methylated amorphous SiO2 with 2.8 Si-CH3/nm² and 1.4 OH/nm² (model of SiOCH), bis(cyclopentadienyl)cobalt adsorbed on a full inhibitor layer of bis(dimethylamino)dimethylsilane (bound by SiMe2(NMe2)2 + H* → SiC4H12N* + C2H7N; 0.7 per nm²), lateral cell area 1.45 nm², under 10 Pa of gas / transition-state theory on rev-vdW-DF2//r2SCAN+rVV10 (remark: not checked against measurements; one patch of a glass that a learned potential made; the slab may have a lower form; with estimated vibrations) / log10 of the equilibrium fractional coverage by the intact molecule at 250 °C, ignoring reactions -7.5
clean Cu(111), (cyclopentadienyl)tris(dimethylamido)hafnium adsorbed on a full inhibitor layer of ethanol (bound by EtOH → C2H5O* + ½ H2; 4.7 per nm²), less one molecule per cell,, lateral cell area 1.48 nm², under 10 Pa of gas / transition-state theory on optB88-vdW//r2SCAN+rVV10 (remark: not checked against measurements; the inhibitors move aside, over an unknown barrier; with estimated vibrations) / log10 of the equilibrium fractional coverage by the intact molecule at 250 °C, ignoring reactions -6.2
clean W(110), butyltrihydroxysilane adsorbed, lateral cell area 1.13 nm², under 10 Pa of gas / transition-state theory on optB88-vdW//r2SCAN+rVV10 (remark: not checked against measurements; the adsorbed molecule has a nearly broken bond) / log10 of the equilibrium fractional coverage by the intact molecule at 250 °C, ignoring reactions -0.1
bare amorphous HfO2 surface, butanethiol adsorbed, lateral cell area 1.19 nm², under 10 Pa of gas / transition-state theory on optB88-vdW//r2SCAN+rVV10 (remark: not checked against measurements; one patch of a glass that a learned potential made) / log10 of the equilibrium fractional coverage by the intact molecule at 250 °C, ignoring reactions 0.0
clean Ru(10-10), HfCl4 adsorbed, lateral cell area 0.92 nm², under 10 Pa of gas / transition-state theory on rev-vdW-DF2//r2SCAN+rVV10 (remark: this method missed its lab check on desorption; its electronic state is in doubt; r2SCAN+rVV10's magnetism here may be an artefact) / log10 of the equilibrium fractional coverage by the intact molecule at 250 °C, ignoring reactions 0.0
amorphous Al2O3 with 7.2×10¹⁴ OH/cm², Mo(CO)6 adsorbed on a full inhibitor layer of ethanethiol (bound by EtSH + OH* → C2H5S* + H2O; 4.5 per nm²), lateral cell area 1.11 nm², under 10 Pa of gas / transition-state theory on r2SCAN+rVV10 (remark: not checked against measurements; one patch of a glass that a learned potential made; the slab has a lower form; with estimated vibrations) / log10 of the equilibrium fractional coverage by the intact molecule at 250 °C, ignoring reactions -8.7
disordered RuO2 layer on Ru(0001), with 3.8 OH per nm² (a model of ruthenium's native oxide), MoOF4 adsorbed, 1.57 nm² cell, gas at 10 Pa / transition-state theory on r2SCAN+rVV10 (remark: not checked against measurements; a structure isn't fully relaxed; one patch of a glass that a learned potential made; the reference surface relaxed to a lower form) / log10 of the equilibrium fractional coverage by the intact molecule at 250 °C, ignoring reactions 0.0
hydroxylated monoclinic ZrO2(-111) with 4.5 bridging OH nm⁻², MoO2Cl2 adsorbed on a full inhibitor layer of butanal (bound by butanal + H* → C4H9O*; 3.0 per nm²), less one molecule per cell,, lateral cell area 1.33 nm², under 10 Pa of gas / transition-state theory on optB88-vdW//r2SCAN+rVV10 (remark: not checked against measurements; with estimated vibrations) / log10 of the equilibrium fractional coverage by the intact molecule at 400 °C, ignoring reactions -0.1
a-Si3N4 slab terminated by NH2 (4.3 nm⁻²) and NH (4.3 nm⁻²), (cyclopentadienyl)tris(dimethylamido)hafnium adsorbed on a full inhibitor layer of pivalic acid (bound by tBuCOOH + NH2* → C5H9O2* + NH3; 3.4 per nm²), less one molecule per cell,, lateral cell area 1.16 nm², under 10 Pa of gas / transition-state theory on r2SCAN+rVV10 (remark: not checked against measurements; one patch of a glass that a learned potential made; the slab has a lower form; with estimated vibrations) / log10 of the equilibrium fractional coverage by the intact molecule at 250 °C, ignoring reactions -8.2
OH-terminated wz-CoO(0001), 5.7 bridge-bonded OH per nm², a model for cobalt's native oxide, tricarbonyl(trimethylenemethane)ruthenium adsorbed on a full inhibitor layer of acetic acid (bound by AcOH + OH* → C2H3O2* + H2O; 5.7 per nm²), lateral cell area 1.40 nm², under 10 Pa of gas / transition-state theory on optB88-vdW//r2SCAN+rVV10 (remark: not checked against measurements; this method nearly closes the oxide's gap; with estimated vibrations) / log10 of the equilibrium fractional coverage by the intact molecule at 250 °C, ignoring reactions -9.1
clean Mo(110), tricarbonyl(trimethylenemethane)ruthenium adsorbed on a full inhibitor layer of butanethiol (bound by BuSH → C4H9S* + ½ H2; 5.9 per nm²), lateral cell area 1.54 nm², under 10 Pa of gas / transition-state theory on optB88-vdW//r2SCAN+rVV10 (remark: not checked against measurements; with estimated vibrations) / log10 of the equilibrium fractional coverage by the intact molecule at 250 °C, ignoring reactions -9.9
amorphous TiO2 with 4.1 OH per nm², (2,4-dimethylpentadienyl)(ethylcyclopentadienyl)ruthenium adsorbed, 1.46 nm² cell, gas at 10 Pa / transition-state theory on rev-vdW-DF2//r2SCAN+rVV10 (remark: not checked against measurements; one patch of a glass that a learned potential made) / log10 of the equilibrium fractional coverage by the intact molecule at 250 °C, ignoring reactions -2.8
clean TiN(100) surface, diethyl disulfide adsorbed, lateral cell area 1.16 nm², under 10 Pa of gas / transition-state theory on optB88-vdW//r2SCAN+rVV10 (remark: not checked against measurements) / log10 of the equilibrium fractional coverage by the intact molecule at 250 °C, ignoring reactions -3.3
(3 NH2 + 1 NH3) per 4 top Al atoms on AlN(0001), pyridine adsorbed, lateral cell area 1.00 nm², under 10 Pa of gas / transition-state theory on HSE06-D3(BJ)//r2SCAN+rVV10 (remark: not checked against measurements; the polar slab has an unscreened field) / log10 of the equilibrium fractional coverage by the intact molecule at 250 °C, ignoring reactions -7.5
amorphous Ta2O5 with 4.7×10¹⁴ OH/cm², MoO2Cl2 adsorbed on a full inhibitor layer of trimethoxy(propyl)silane (bound by Si(nPr)(OMe)3 + H* → SiC5H13O2* + CH4O; 1.6 per nm²), less one molecule per cell,, lateral cell area 1.27 nm², under 10 Pa of gas / transition-state theory on r2SCAN+rVV10 (remark: not checked against measurements; one patch of a glass that a learned potential made; the slab has a lower form; with estimated vibrations) / log10 of the equilibrium fractional coverage by the intact molecule at 400 °C, ignoring reactions -5.0
a-WO3 with 4.1 OH/nm² (W native oxide model), HfCl4 adsorbed, lateral cell area 1.46 nm², under 10 Pa of gas / transition-state theory on rev-vdW-DF2//r2SCAN+rVV10 (remark: not checked against measurements; one patch of a glass that a learned potential made) / log10 of the equilibrium fractional coverage by the intact molecule at 250 °C, ignoring reactions -4.2
clean Co(0001), HfCl4 adsorbed on a full inhibitor layer of (dimethylamino)trimethylsilane (bound by SiMe3(NMe2) → SiC5H14N* + ½ H2; 2.0 per nm²), less one molecule per cell,, lateral cell area 1.47 nm², under 10 Pa of gas / transition-state theory on r2SCAN+rVV10 (remark: not checked against measurements; with estimated vibrations) / log10 of the equilibrium fractional coverage by the intact molecule at 250 °C, ignoring reactions 0.0